DFT results

TPSS predicts that HfTiSe4 in C2/c has a density of states within about 0.4 eV of the Fermi level of 0.256 states/eV per atom.
hybrid DFT (HSE06) gives Ti4Ta4SiGe3 in Amm2 (+1.2% (100) biaxial strain) a density of states within about 0.4 eV of the Fermi level of 0.431 states/eV per atom, an energy relative to the unstrained cell of 5.982 meV/atom and a mean in-plane stress, positive in tension of 4.661 GPa.
r2SCAN+SOC predicts that V4WRu in P4/mmm has a density of states within about 0.4 eV of the Fermi level of 0.683 states/eV per atom.
MS1 gives Sn3Si4Ge7 in R3m a density of states within about 0.4 eV of the Fermi level of 0.048 states/eV per atom.
DFT (r2SCAN) gives Au4Sn in I4/m a density of states within about 0.4 eV of the Fermi level of 0.303 states/eV per atom and a highest zone-centre vibration of the computed cell of 111.3 cm⁻¹.
DFT (PBEsol) predicts that MoTiSiGe3 in C2 has a density of states within about 0.4 eV of the Fermi level of 0.461 states/eV per atom and a highest zone-centre vibration of the computed cell of 350.7 cm⁻¹.
DFT (r2SCAN) predicts that antiperovskite Ti3InC in Pm-3m has a density of states within about 0.4 eV of the Fermi level of 0.697 states/eV per atom, a shear modulus (Hill average) of 97.06 GPa, a Young's modulus (Hill average) of 241.2 GPa, an elastic constant C11 of 306.1 GPa, an elastic constant C12 of 81.17 GPa and an elastic constant C44 of 87.96 GPa.
DFT-LDA gives Y6Zn3AlGa2 in Immm a density of states within about 0.4 eV of the Fermi level of 0.664 states/eV per atom.
optB88-vdW gives TiZr3Nb2N6 in P-6m2 a density of states within about 0.4 eV of the Fermi level of 0.401 states/eV per atom.
DFT (r2SCAN) gives LaYSbSe in P2/m a density of states within about 0.4 eV of the Fermi level of 0.420 states/eV per atom, a highest zone-centre vibration of the computed cell of 180.1 cm⁻¹ and an energy of mixing from La2SbSe and Y2SbSe in the R-3m structure of 36.91 meV/atom.
mBEEF gives In3N2P in P3m1 (+2% uniaxial strain parallel to [11-20]) a density of states within about 0.4 eV of the Fermi level of 0.062 states/eV per atom.
BEEF-vdW predicts that Mg2ScWO6 in C2/m has a density of states within about 0.4 eV of the Fermi level of 0.456 states/eV per atom.
HISS gives Hf3TiSe5Te3 in P3m1 (P = 8 GPa) a density of states within about 0.4 eV of the Fermi level of 0.182 states/eV per atom.
DFT (PBEsol) gives TiNb2Co6Ga3 in Immm a density of states within about 0.4 eV of the Fermi level of 0.540 states/eV per atom, a spin polarisation near the Fermi level of 34.41 %, a shear modulus (Hill average) of 90.51 GPa, a Young's modulus (Hill average) of 237.7 GPa, a highest zone-centre vibration of the computed cell of 275.7 cm⁻¹ and a largest spin moment on one atom of 0.883 μB.
LAK predicts that Hf2ZrTi3Al6 in C2/m has a density of states within about 0.4 eV of the Fermi level of 0.721 states/eV per atom.
optPBE-vdW predicts that Nb3Au in Pm-3n has a density of states within about 0.4 eV of the Fermi level of 1.195 states/eV per atom.
DFT (PBEsol) predicts that HfTaO4 in I4_1md has a density of states within about 0.4 eV of the Fermi level of 0.462 states/eV per atom.
hybrid DFT (HSE06) predicts that hcp Al has a density of states within about 0.4 eV of the Fermi level of 0.358 states/eV per atom.
hybrid DFT (HSE06) gives Ta2AlGaB2 in Pm a density of states within about 0.4 eV of the Fermi level of 0.268 states/eV per atom, a highest zone-centre vibration of the computed cell of 850.0 cm⁻¹ and an energy of mixing from TaAlB and TaGaB in the Cmcm structure of -3.447 meV/atom.
BEEF-vdW predicts that Zr6Ta3Ir2Rh in Cmmm has a density of states within about 0.4 eV of the Fermi level of 0.933 states/eV per atom and an energy of mixing from Zr2TaRh and Zr2TaIr in the P4/mmm structure of -4.283 meV/atom.
DFT-LDA gives Ga4Al2N4SbP in Cm a density of states within about 0.4 eV of the Fermi level of 0.102 states/eV per atom.
DFT-LDA predicts that MgAgZn4Al6 in C2/m has a density of states within about 0.4 eV of the Fermi level of 0.318 states/eV per atom.
TM gives Ca3TaO4 in P2/c a density of states within about 0.4 eV of the Fermi level of 0.155 states/eV per atom.
hybrid DFT (HSE06) predicts that Ba3CaRu2O9 in P-3m1 has a density of states within about 0.4 eV of the Fermi level of 0.438 states/eV per atom.